Computed values

Formula & Space group & Case & Functional & Result \\
\hline
Sc3SiTe2 & C2/m & - & WC & DOS within ~0.4 eV of E$_{F}$ 0.439 states/eV per atom \\
TiNbMo4 & P-3m1 & - & r²SCAN+SOC & DOS within ~0.2 eV of E$_{F}$ 0.747 states/eV per atom \\
trigonal Ga$_{5}$AlPAs$_{5}$ & P3m1 & - & HSE06 & calculated electronic band gap 1.48 eV \\
tetragonal RbMgAgTe$_{2}$ (rubidium magnesium silver telluride) & I-4m2 & - & PET-OMat-S (machine-learned potential) & softest optical mode frequency at q = 0 (negative if unstable) 41.81 cm⁻¹ \\
tetragonal intermetallic WCu$_{6}$Sn & P4/mmm & - & HSE06 & calculated electronic band gap 0.00 eV \\
monoclinic ordered GaP$_{0.6}$As$_{0.4}$ & Cm & pressurized to 2 GPa & r2SCAN & volume per atom 20.7 Å^3/atom \\
Fe4Co2Al3Si3 & Imm2 & - & HSE12s & calculated electronic band gap 0.00 eV \\
AuCd-type MoIr & - & - & HSE06 & DOS within ~0.2 eV of E$_{F}$ 0.546 states/eV per atom; mean Fermi speed 6.388 10⁵ m/s \\